DFT results

Crystal, Case, Functional, Remark, Result
clean (0001) surface of cobalt, "surface Co atom (bonded to 9 Co, and to I of the adsorbate; level with the adsorbate-free surface's top heavy atom; one of 7 alike) beside intact adsorbed HfI4, adsorption density 1.19 nm⁻²", r2SCAN on r2SCAN+rVV10 geometries, -, "ground-state Bader charge of Co 0.03 e; Bader atomic charge q(Co) in the core-hole final state, hole charge counted -0.07 e; site-resolved Co spin moment in the electronic ground state 1.84 μ_B; local spin magnetic moment on Co in the core-hole state 0.50 μ_B"
an extra Co atom in amorphous TiSi2O6, "charge +3, mean over cells' lowest sites", r²SCAN, a learned potential made the glass, q_Bader(Co) 1.67 e; net spin magnetization 4 μ_B
an extra Co atom in amorphous Hf2Si2O5N2, "charge 0, mean over cells", r²SCAN, a learned potential made the glass, Bader charge of Co in the initial-state minimum before the hop 0.25 e; total spin magnetic moment at the initial NEB endpoint 1 μ_B; minimum Co–neighbour separation at the beginning of the migration path 1.93 Å; strain energy of the amorphous host at the initial state of the hop 1.92 eV
interstitial Co in amorphous La2O3, "net charge +1, mean of per-cell minimum-energy sites", r²SCAN, a learned potential made the glass, q_Bader(Co) 0.54 e; net spin magnetization 2 μ_B